BAl6P2As5 [Imm2] / GGA-PBEsol / atomic volume: 20.8 Å3/atom
InBrI2 [P-1], under 4 GPa pressure / HSE06+D3 / computed smallest direct gap: 1.895 eV
Rb2UO4 (rubidium uranate) [I4/mmm] / rVV10+U / atomic volume: 19.3 Å3/atom
Mo3W3Si2 [R32], under biaxial strain of +1% in the (0001) plane / HSE / atomic volume: 14.7 Å3/atom